Calculated properties

compound  space group  theory  formation energy [eV/atom]
La2PdAg2  Amm2  r2SCAN  -0.46